Ca₂Rh₃P (space group R3̄m), neutral Rh on the Ca site (Rh_{Ca}), 24-atom cell, from the pure elements
functional: r2SCAN
formation energy E_f: 2.3 eV

YAlCO (space group P6₃mc), As replacing C (As_{C}), 1 in 8
functional: r2SCAN+D3(BJ)-ATM
substitution energy E_sub: 0.4 eV

KCuCl₂, (112̄0) surface slab, about 10 Å thick (on the ordered crystal's own axes)
functional: HSE06
calculated Eg^dir: 4.794 eV

Ti₂CrIr (space group P4/mmm)
functional: HSE12s
calculated Eg: 0.0 eV

NbIr (space group P4/mmm)
functional: OFR2
mean density of states in a window of roughly ±0.4 eV centred on EF: 0.819 states/eV per atom

Li₂HgBr₄ (space group P4̄2m), neutral Br vacancy (V_{Br}), 28-atom cell, from the pure elements
functional: SevenNet-0+D3(BJ) (machine-learned potential)
formation energy E_f: 2.0 eV

Ta₂VSi₂ (space group P4/mbm), Hf replacing vanadium (Hf_{V}), 1 in 6
functional: revTPSS
remark: doubtful: it includes the strain energy of another functional's geometry
substitution energy E_sub: -0.1 eV

PbO2 (space group C2/m), (100) surface, 7.8 Å film
functional: LDA
ionisation energy: 7.8 eV

MgY2S3 (space group P-3m1), (10-10) surface, 9.8 Å film
functional: LDA
remark: doubtful
mean density of states in a window of roughly ±0.2 eV centred on EF: 0.480 states/eV per atom

Pt₅Ag₄ (space group I4/mmm), (110) slab, 12.0 Å film
functional: HSE06
work function: 4.8 eV

Ag₂Au₂Sn (space group Cm)
functional: WC
mean density of states in a window of roughly ±0.4 eV centred on EF: 0.279 states/eV per atom

RhPt₅Pd₄ (space group P4/mmm)
functional: vdW-DF-C09
calculated Eg: 0.0 eV

Ag₅Al₇ (space group Pm), Pt replacing Ag (Pt_{Ag}) (site 4 of 5), 1 in 10
functional: SevenNet-0 (machine-learned potential)
substitution energy E_sub: -2.2 eV

Ti2W (space group I4/mmm), neutral B interstitial, 27-atom cell
functional: PBEsol
mean density of states in a window of roughly ±0.4 eV centred on EF: 1.340 states/eV per atom

Zr₂Nb₂CN₃ (space group R3m), (112̄0) slab, 6.4 Å film
functional: r2SCAN+D3(BJ)-ATM
work function: 3.2 eV

Ru, Sb substitutional (Sb_{Ru}), 1 in 36
functional: r2SCAN
substitution energy E_sub: 0.9 eV